First-principles data

## VPt4Si5 (P3m1)
r2SCAN+SOC results
electronic density of states near the Fermi level (within about 0.2 eV): 0.342 states/eV per atom

## ZrNb2Ti3Ge2Si (Amm2)
rSCAN results
electronic density of states near the Fermi level (within about 0.2 eV): 0.313 states/eV per atom

## Mg2Pd6B (Fm-3m)
GGA-PBEsol results
electronic density of states near the Fermi level (within about 0.2 eV): 0.389 states/eV per atom
isotropic shear modulus μ (Hill approximation): 57.65 GPa
Young's modulus (Voigt–Reuss–Hill average): 154.4 GPa
elastic modulus C11: 215.7 GPa
elastic modulus C12: 131.9 GPa
elastic modulus C44: 71.39 GPa

## TiMo5Al2 (P-4m2)
SCAN results
electronic density of states near the Fermi level (within about 0.2 eV): 0.512 states/eV per atom